DFT results

r2SCAN meta-GGA gives the WHf (100) surface [Cmmm] (slab thickness = 6.7 Å) a D(E) averaged from about 0.2 eV below to about 0.2 eV above EF of 1.344 states/eV per atom. DFT (PBE) gives the WTaSi₄ (100) surface [C2/m] (slab thickness = 12.0 Å) a D(E) averaged from about 0.2 eV below to about 0.2 eV above EF of 0.504 states/eV per atom. DFT (PBEsol) predicts that the ZrHf₂CN₂ (110) surface [I4mm] (slab thickness = 6.8 Å) has a D(E) averaged from about 0.2 eV below to about 0.2 eV above EF of 0.220 states/eV per atom. DFT-LDA predicts that L12 MnNi3 [Pm-3m] has a D(E) averaged from about 0.2 eV below to about 0.2 eV above EF of 1.289 states/eV per atom, an average electron speed at the Fermi level of 1.983 10⁵ m/s, a spin polarisation of the electronic states near the Fermi level of 20.36 % and a largest local magnetic moment (spin contribution) of 2.797 μB. In the lab, it shows an ordered moment of 3.2 μB (for Mn, ordered alloy). DFT (PBE) gives the PdCo₂Fe₃ (100) surface [Cmmm] (slab thickness = 6.0 Å) a D(E) averaged from about 0.2 eV below to about 0.2 eV above EF of 0.846 states/eV per atom, a spin polarisation of the electronic states near the Fermi level of -73.48 % and a largest local magnetic moment (spin contribution) of 3.059 μB. RPBE+D3 predicts that anti-ThCr2Si2-type BiLa₂O₂ (remark: doubtful) has a D(E) averaged from about 0.2 eV below to about 0.2 eV above EF of 0.162 states/eV per atom. r2SCAN meta-GGA gives the B1 HfN (001) surface (slab thickness = 13.5 Å) a D(E) averaged from about 0.2 eV below to about 0.2 eV above EF of 0.269 states/eV per atom. DFT-LDA predicts that a slab model of the (0001) surface of La (~9 Å thick, outermost La replaced by Y) has a D(E) averaged from about 0.2 eV below to about 0.2 eV above EF of 2.287 states/eV per atom. DFT (PBE) gives the NbTiN₂ (112̄0) surface [P6̄m2] (slab thickness = 7.3 Å) a D(E) averaged from about 0.2 eV below to about 0.2 eV above EF of 0.495 states/eV per atom, a spin polarisation of the electronic states near the Fermi level of 10.44 % and a largest local magnetic moment (spin contribution) of 0.226 μB. r2SCAN meta-GGA predicts that the (010) surface of Zr2NbCN2 [Imm2] (4.5 Å film) (remark: doubtful) has a D(E) averaged from about 0.2 eV below to about 0.2 eV above EF of 0.417 states/eV per atom. DFT (PBE) predicts that the (100) surface of MgPb [Pmma] (16.0 Å film) (remark: doubtful: the k-mesh, or the interpolation on it, may be too coarse) has a D(E) averaged from about 0.2 eV below to about 0.2 eV above EF of 0.425 states/eV per atom. DFT (PBEsol) gives a slab model of the (010) surface of NiZr (~10 Å thick, outermost Zr replaced by Hf) a D(E) averaged from about 0.2 eV below to about 0.2 eV above EF of 0.914 states/eV per atom.